[PBEsol + Boltzmann transport with a constant mean free path] Ru₃Sn₇ [Im3̄m], relaxed using the r2SCAN functional (remark: the same calculation in r2SCAN missed its lab check): ordinary Hall coefficient for ωcτ ≪ 1 at 295 K (RH < 0 for electrons) = 11.7 ×10⁻¹⁰ m³/C
[DFT (r2SCAN)] a-In-Zn-O (cation ratio In:Zn = 1:3), O atom (bonded to 4 Zn; 3.10 Å from the defect) at interstitial H (charge -1; as H on metal; nearest metals Zn at 1.7 Å, Zn at 1.8 Å, Zn at 2.5 Å, Zn at 2.6 Å and Zn at 3.0 Å) (remark: not checked against measurements; a learned potential made the glass; usually not the lowest form at this charge; includes a lasting rearrangement of the glass; without the cell's charged background, about 0.2 eV higher per unit of positive charge; with the core hole its sign may differ): initial-state oxygen 1s core-electron binding energy minus its mean value in the film without defects = -0.09 eV, initial-state contribution to the O 1s binding energy shift, referenced to the same atom with no defect present = 0.20 eV
[r2SCAN+rVV10] clean TiN(100) surface, reaction RuCp2 → C10H9Ru* + H* (by C-H scission, with the H going to the surface's N; RuCp2 = bis(cyclopentadienyl)ruthenium) at a full inhibitor layer of aniline (bound by aniline → C6H6N* + ½ H2; 4.5 per nm²), less one molecule per cell,, simulation cell cross-section 1.78 nm²: Bader charge of the reacting Ti atom at the transition state = 1.91 e, Bader charge of the reacting N atom at the transition state = -1.73 e, Bader charge of the reacting C atom at the transition state = -0.50 e, Bader charge of the reacting H atom at the transition state = 0.37 e
[RPBE//rev-vdW-DF2] bond cleavage in Ta(CH₃O)₃(NH₃)* yielding Ta(CH₃O)₃(NH₂)* + H* on ε-TaN(101̄1) terminated by N atoms (remark: this method puts whole depositions too far uphill): energy of reaction with all species adsorbed separately = -1.89 eV
[r2SCAN+rVV10//rev-vdW-DF2] Rh2Si [Pnma], (012) surface, outer planes as cut: Si/Rh/Rh/Rh2 at depths of 0.0/0.2/0.3/0.9 Å, axes: 5.5 × 3.9 × 7.4 Å (remark: not checked against measurements): workfunction = 4.84 eV
[r2SCAN+rVV10] w-AlN:Lu with Lu at 50% of cation sites, stress-free, Al₂₄Lu₂₄N₄₈ SQS supercell, one configuration (remark: the same calculation in HSE06 missed its lab check): calculated bandgap (counting any defect levels) = 3.17 eV
[ωB97M-V//ωB97X-D3(BJ)] gas-phase EI fragmentation pathway CrO₂F₂ + e⁻ → CrOF₂ + O⁺ + 2e⁻ (remark: not checked against measurements; unsure, as CCSD(T) disagrees; the double hybrid and the other functionals disagree): reaction threshold energy from thermochemistry at 0 K = 17.22 eV
[DFT (LDA)] antipolar orthorhombic (Pbca) ZrO2 with Ge on 6.25% of the cation sites, with the dopants filling adjacent cation planes in turn, normal to the polar phase's c axis, σ = 0, Zr₃₀Ge₂O₆₄ supercell (remark: not checked against measurements): energy above the polar orthorhombic phase (Pca2_1) = 14.1 meV per formula unit